Simulation summary

Crystal & Space group & Case & Theory & Calculated E$_{g}$^dir [eV] \\
\hline
CsLiSnN$_{2}$ & P$\bar{4}$m2, No. 115 & +1% equibiaxial strain in (001), other strain components zero & GW (G₀W₀@PBE) & 1.278 \\